C28H22O2S4 (P21/c)
functional: rVV10
mean electron effective mass: 2.77 electron masses

Pb2ZnO2Cl2 (C2/m)
functional: TASK
mean electron effective mass: 0.50 electron masses

magnesium methanide (#225)
functional: PBEsol+D3(BJ)
mean electron effective mass: 0.25 electron masses

GaAl7Sb2As6 (Pm)
functional: PBEsol
mean electron effective mass: 0.27 electron masses